{"formula": "trigonal Ti6CO2", "sg": "#162", "xc": "r2SCAN", "remark": "metallic, and in good metals electrons carry most of the heat", "bulk modulus divided by modulus of rigidity": 2.48, "longitudinal sound velocity v_L [km s⁻¹]": 7.81, "transverse sound velocity [km s⁻¹]": 4.00, "average speed of sound [km s⁻¹]": 4.48, "Debye temperature (Θ_D) [K]": 577, "minimum lattice thermal conductivity κ_min [W m⁻¹ K⁻¹]": 1.6}
{"formula": "LaGaPo2", "sg": "R-3m", "xc": "r²SCAN+rVV10 shifted to the HSE06 gap", "RI (long-wavelength limit)": 3.49, "optical dielectric constant": 12.2, "index of refraction at 589 nm": 4.65, "optical anisotropy Δn in the long-wavelength limit": 0.037, "birefringence at 589 nm": 0.222, "photon energy hν at the 1 per micron onset of direct absorption [eV]": 1.68}
{"formula": "monoclinic AcSbF8", "sg": "#11", "xc": "r2SCAN", "average Bader volume per Ac atom [Å³]": 21.1, "average Bader volume per Sb atom [Å³]": 8.2, "average Bader volume per F atom [Å³]": 16.0}
{"formula": "monoclinic MgGaAlTe2Se2", "sg": "#5", "xc": "r²SCAN+rVV10", "closest Al–Se contact distance [Å]": 2.41, "closest Ga–Se contact distance [Å]": 2.44, "closest Mg–Se contact distance [Å]": 2.60, "closest Ga–Te contact distance [Å]": 2.61}
{"formula": "cubic Ti6GaSn", "sg": "#200", "xc": "r2SCAN", "Ti–Ti nearest-neighbor distance [Å]": 2.53, "closest Ti–Ga contact distance [Å]": 2.89, "closest Ti–Sn contact distance [Å]": 2.92}
{"formula": "tetragonal Hf3RuZn2", "sg": "#123", "xc": "r2SCAN", "Hf 5d partial density of states at the Fermi level per eV per Hf atom": 0.31, "Ru 4d partial density of states at the Fermi level per eV per Ru atom": 0.14, "Zn 3d partial density of states at the Fermi level per eV per Zn atom": 0.006}
{"formula": "hexagonal SrIr2", "sg": "#194", "xc": "r2SCAN", "elastic constant C11 [GPa]": 260, "elastic constant C12 [GPa]": 132, "elastic constant C13 [GPa]": 103, "elastic constant C33 [GPa]": 263, "elastic constant C44 [GPa]": 57.5}
{"formula": "monoclinic Y6PtTe3Se2", "sg": "#12", "xc": "HSE06", "theoretical electronic band gap [eV]": 0.00}
{"formula": "hexagonal MgMn6P4", "sg": "#187", "xc": "r2SCAN", "formation enthalpy [eV/atom]": -0.57}
{"formula": "tetragonal Ti2CoPt2CuZn2", "sg": "#115", "xc": "r2SCAN", "largest on-site spin moment (sphere-integrated) [μB]": 1.67}
{"formula": "tetragonal NiRh4Pd", "sg": "#123", "xc": "r2SCAN", "N(E_F) [per eV per atom]": 1.43}
{"formula": "monoclinic NaFeTi3O8", "sg": "#8", "xc": "r²SCAN+U", "mean atomic volume [Å^3/atom]": 11.2}